crystal & theory & E − E_initial [eV] \\
\hline
Si: the Si(001) surface with 3 Ge and 1 Si added, structure 963231 & PBEsol & -1.46 \\